First-principles data

At the r2SCAN+rVV10 level, Mg2HgZnSe4 (I-42m) (calculated at 300 K) shows a lattice thermal conductivity (a) of 2.4 W/(m K), a lattice thermal conductivity (b) of 2.4 W/(m K) and a lattice thermal conductivity (c) of 1.9 W/(m K).
According to r2SCAN+rVV10, Hg2CdS3 (Cmc21) (calculated at 300 K) has a lattice thermal conductivity (a) of 0.51 W/(m K), a lattice thermal conductivity (b) of 0.50 W/(m K) and a lattice thermal conductivity (c) of 0.67 W/(m K).
At the r2SCAN level, AlCmO3 (R-3c) (at 300 K) shows a lattice thermal conductivity of 6.9 W/(m K), an isotopically pure lattice thermal conductivity of 6.9 W/(m K), a lattice thermal conductivity in 100 nm grains of 5.5 W/(m K), a lattice thermal diffusivity of 2.4 mm²/s, an isochoric heat capacity of 2.93 MJ/(m³ K) and a heat capacity weighted anharmonic linewidth percent of frequency of 2.3.
According to r2SCAN+rVV10, BaThBr6 (Pmma) (calculated at 300 K) has a lattice thermal conductivity of 0.94 W/(m K), an isotopically pure lattice thermal conductivity of 0.94 W/(m K), a lattice thermal conductivity in 100 nm grains of 0.75 W/(m K), a lattice thermal diffusivity of 0.73 mm²/s, an isochoric heat capacity of 1.30 MJ/(m³ K) and a heat capacity weighted anharmonic linewidth percent of frequency of 4.2.
According to r2SCAN, FePS (P21/c) (at 300 K) has a lattice thermal conductivity of 64 W/(m K), an isotopically pure lattice thermal conductivity of 68 W/(m K), a lattice thermal conductivity in 100 nm grains of 34 W/(m K), a lattice thermal diffusivity of 25 mm²/s, an isochoric heat capacity of 2.56 MJ/(m³ K) and a heat capacity weighted anharmonic linewidth percent of frequency of 0.13.
At the r2SCAN+rVV10 level, CeTeCl (P4/nmm) (calculated at 300 K) shows a lattice thermal conductivity of 3.9 W/(m K), an isotopically pure lattice thermal conductivity of 4.0 W/(m K), a lattice thermal conductivity in 100 nm grains of 3.1 W/(m K), a lattice thermal diffusivity of 2.7 mm²/s, an isochoric heat capacity of 1.44 MJ/(m³ K) and a heat capacity weighted anharmonic linewidth percent of frequency of 1.8.
When CsBr (Pm-3m) is measured, the thermal conductivity is 0.81 W/(m K) (323 K). At the r2SCAN+rVV10 level, CsCl-type CsBr (Pm-3m) (at 300 K) shows a lattice thermal conductivity of 1.2 W/(m K), an isotopically pure lattice thermal conductivity of 1.2 W/(m K), a lattice thermal conductivity in 100 nm grains of 0.83 W/(m K), a lattice thermal diffusivity of 1.1 mm²/s, an isochoric heat capacity of 1.06 MJ/(m³ K) and a heat capacity weighted anharmonic linewidth percent of frequency of 4.6.
At the r2SCAN+rVV10 level, Cd4Te3S (Pmm2) (calculated at 300 K) shows a lattice thermal conductivity of 3.1 W/(m K), an isotopically pure lattice thermal conductivity of 3.1 W/(m K), a lattice thermal conductivity in 100 nm grains of 1.6 W/(m K), a lattice thermal diffusivity of 2.5 mm²/s, an isochoric heat capacity of 1.25 MJ/(m³ K) and a heat capacity weighted anharmonic linewidth percent of frequency of 2.6.
According to r2SCAN+U+rVV10, Na3MoCl6 (P-31c) (calculated at 300 K) has a lattice thermal conductivity of 0.99 W/(m K), an isotopically pure lattice thermal conductivity of 0.99 W/(m K), a lattice thermal conductivity in 100 nm grains of 0.82 W/(m K), a lattice thermal diffusivity of 0.62 mm²/s, an isochoric heat capacity of 1.60 MJ/(m³ K) and a heat capacity weighted anharmonic linewidth percent of frequency of 5.0.
According to r2SCAN, CaBiRuO6 (P-31c) (calculated at 600 K) has a lattice thermal conductivity (a) of 3.1 W/(m K), a lattice thermal conductivity (b) of 3.1 W/(m K) and a lattice thermal conductivity (c) of 1.5 W/(m K).
At the r2SCAN+U level, Fe2V(PO4)3 (C2/c) (calculated at 300 K) shows a lattice thermal conductivity of 2.3 W/(m K), an isotopically pure lattice thermal conductivity of 2.3 W/(m K), a lattice thermal conductivity in 100 nm grains of 2.1 W/(m K), a lattice thermal diffusivity of 0.99 mm²/s, an isochoric heat capacity of 2.30 MJ/(m³ K) and a heat capacity weighted anharmonic linewidth percent of frequency of 3.8.
According to r2SCAN, Y2O2Se (P-3m1) (calculated at 300 K) has a lattice thermal conductivity (a) of 16 W/(m K), a lattice thermal conductivity (b) of 16 W/(m K) and a lattice thermal conductivity (c) of 14 W/(m K).
At the r2SCAN+U+rVV10 level, CdCl2-type NiI2 (calculated at 300 K) shows a lattice thermal conductivity of 4.5 W/(m K), an isotopically pure lattice thermal conductivity of 4.5 W/(m K), a lattice thermal conductivity in 100 nm grains of 3.5 W/(m K), a lattice thermal diffusivity of 3.3 mm²/s, an isochoric heat capacity of 1.35 MJ/(m³ K) and a heat capacity weighted anharmonic linewidth percent of frequency of 1.7.
At the r2SCAN level, CaAsP (Pm) (calculated at 300 K) shows a lattice thermal conductivity of 4.2 W/(m K), an isotopically pure lattice thermal conductivity of 4.2 W/(m K), a lattice thermal conductivity in 100 nm grains of 2.9 W/(m K), a lattice thermal diffusivity of 2.4 mm²/s, an isochoric heat capacity of 1.76 MJ/(m³ K) and a heat capacity weighted anharmonic linewidth percent of frequency of 1.7.
At the r2SCAN+U level, MnSc2O4 (Fd-3m) (calculated at 600 K) shows a lattice thermal conductivity of 8.1 W/(m K), an isotopically pure lattice thermal conductivity of 8.1 W/(m K), a lattice thermal conductivity in 100 nm grains of 5.3 W/(m K), a lattice thermal diffusivity of 2.6 mm²/s, an isochoric heat capacity of 3.14 MJ/(m³ K) and a heat capacity weighted anharmonic linewidth percent of frequency of 3.2.
According to r2SCAN+U, Co3O4 (Fd-3m) (calculated at 600 K) has a lattice thermal conductivity of 27 W/(m K), an isotopically pure lattice thermal conductivity of 27 W/(m K), a lattice thermal conductivity in 100 nm grains of 15 W/(m K), a lattice thermal diffusivity of 6.9 mm²/s, an isochoric heat capacity of 3.96 MJ/(m³ K) and a heat capacity weighted anharmonic linewidth percent of frequency of 0.80.
At the r2SCAN+U level, Sr2NiSbO6 (I4/m) (calculated at 300 K) shows a lattice thermal conductivity of 3.6 W/(m K), an isotopically pure lattice thermal conductivity of 3.6 W/(m K), a lattice thermal conductivity in 100 nm grains of 2.9 W/(m K), a lattice thermal diffusivity of 1.3 mm²/s, an isochoric heat capacity of 2.77 MJ/(m³ K) and a heat capacity weighted anharmonic linewidth percent of frequency of 3.3.
At the r2SCAN level, Li2Cu3(SeO3)2(SeO4)2 (C2/c) (calculated at 300 K) shows a lattice thermal conductivity of 1.9 W/(m K), an isotopically pure lattice thermal conductivity of 1.9 W/(m K), a lattice thermal conductivity in 100 nm grains of 1.5 W/(m K), a lattice thermal diffusivity of 0.80 mm²/s, an isochoric heat capacity of 2.41 MJ/(m³ K) and a heat capacity weighted anharmonic linewidth percent of frequency of 2.4.
According to r2SCAN+rVV10, RbEuSiS4 (P212121) (calculated at 300 K) has a lattice thermal conductivity (a) of 0.90 W/(m K), a lattice thermal conductivity (b) of 1.1 W/(m K) and a lattice thermal conductivity (c) of 0.45 W/(m K).
According to r2SCAN, Ru2Al3 (I4/mmm) (calculated at 600 K) (remark: metallic, and in good metals electrons carry most of the heat; by r2SCAN, their part is 87 W/(m K) at 300 K; the lattice part leaves out scattering by electrons, so may be too high) has a lattice thermal conductivity of 7.9 W/(m K), an isotopically pure lattice thermal conductivity of 8.1 W/(m K), a lattice thermal conductivity in 100 nm grains of 5.5 W/(m K), a lattice thermal diffusivity of 2.7 mm²/s, an isochoric heat capacity of 2.95 MJ/(m³ K) and a heat capacity weighted anharmonic linewidth percent of frequency of 1.6.
At the r2SCAN+rVV10 level, beta-TeI (C2/m) (calculated at 300 K) shows a lattice thermal conductivity of 0.95 W/(m K), an isotopically pure lattice thermal conductivity of 0.95 W/(m K), a lattice thermal conductivity in 100 nm grains of 0.83 W/(m K), a lattice thermal diffusivity of 0.90 mm²/s, an isochoric heat capacity of 1.05 MJ/(m³ K) and a heat capacity weighted anharmonic linewidth percent of frequency of 3.1.
According to r2SCAN, MgSiTeO6 (P-31c) (calculated at 300 K) has a lattice thermal conductivity (a) of 20 W/(m K), a lattice thermal conductivity (b) of 20 W/(m K) and a lattice thermal conductivity (c) of 7.8 W/(m K).
According to r2SCAN+U, Ba4Mn3HfO12 (R-3m) (calculated at 300 K) has a lattice thermal conductivity of 5.3 W/(m K), an isotopically pure lattice thermal conductivity of 5.3 W/(m K), a lattice thermal conductivity in 100 nm grains of 3.7 W/(m K), a lattice thermal diffusivity of 2.2 mm²/s, an isochoric heat capacity of 2.46 MJ/(m³ K) and a heat capacity weighted anharmonic linewidth percent of frequency of 1.3.
At the r2SCAN+U level, CoMnWO6 (P-31c) (at 300 K) shows a lattice thermal conductivity (a) of 8.2 W/(m K), a lattice thermal conductivity (b) of 8.2 W/(m K) and a lattice thermal conductivity (c) of 5.7 W/(m K).